Calculated properties

1. alpha-Bi2O2(SeO3) in Aem2, #39, neutral vacant selenium site (Va_{Se}), Se-rich: r2SCAN+rVV10 change of net moment 0.0 μB
2. VSiO(PO4)2 in P4/ncc, neutral O vacancy, site 4c at 0.25 0.25 0.45, O-rich: r2SCAN+U change of net moment 2 μB
3. V2MoO8 in Cmm2, neutral O vacancy, site 4e at 0 0.19 0.61, O-rich: r2SCAN+rVV10 (remark: Another defect let the crystal relax to a form that is 2 meV per atom lower, so the crystal is unstable at 0 K, and these numbers are for the undistorted form) change of net moment 0.0 μB
4. tetragonal Al2GeS in I-42d, #122, neutral vacant germanium site (Va_{Ge}), Ge-rich: r2SCAN change of net moment 0.0 μB
5. hexagonal Ba3Ta6Si4O26 in P-62m, #189, neutral vacant silicon site (Va_{Si}), Si-rich: r2SCAN change of net moment 0.0 μB
6. cobalt orthoborate kotoite, neutral vacant cobalt site (Va_{Co}), site 2a at 0 0 0, Co-rich: r2SCAN+U change of net moment -5 μB
7. tetragonal Ba2HfS4 in I4/mmm, #139, neutral vacant barium site (Va_{Ba}), Ba-rich: r2SCAN+rVV10 change of net moment 0.0 μB
8. tetragonal YPt5Al2 in I4/mmm, #139, neutral vacant yttrium site (Va_{Y}), Y-rich: r2SCAN change of net moment 0.0 μB
9. rhombohedral platinum diselenide in R-3m, #166, neutral vacant platinum site (Va_{Pt}), Pt-rich: r2SCAN+rVV10 change of net moment 0.0 μB
10. monoclinic manganese metasilicate in C2/c, #15, neutral vacant oxygen site (Va_{O}), site 8f at 0.13 0.26 0.14, O-rich: r2SCAN+U change of net moment 0.0 μB
11. tetragonal BeCdSn2P4 in I-4, #82, neutral vacant tin site (Va_{Sn}), site 2d at 0 0.5 0.75, Sn-rich: r2SCAN (remark: ends as P on Sn's site beside a vacancy of P) change of net moment 0.0 μB
12. hexagonal Bi2Si3O9 in P6_3/m, #176, neutral vacant silicon site (Va_{Si}), Si-rich: r2SCAN change of net moment 0.0 μB